Compound; Symmetry; Functional; Result; expt.
zirconium titanium nitride Zr2TiN3; Immm; PBEsol; "logarithmically averaged phonon energy ħω_log 27.3 meV; intrinsic London penetration depth 34 nm; ξ0 (clean limit) 54 nm; Fermi-surface variation of the superconducting energy gap Δ 39 %; product λ⟨ω²⟩ of EPC constant and mean square phonon frequency 1102 meV²"; -
cadmium titanium oxide Cd3Ti2O7; Cmc21; r2SCAN+rVV10; net spin moment 0.00 μ_B/atom; -
wurtzite ZnS; -; DD-RSH-CAM with spin-orbit coupling; theoretical energy band gap 4.12 eV; band gap 3.91 eV (2H, 2 K, gap at Gamma)
LaAgZnAs2; P2/m; r2SCAN+rVV10; "mass density 6.85 g/cc; E_compound − E_competing phases 8 meV atom⁻¹; E_coh per atom 3.87 eV/atom"; -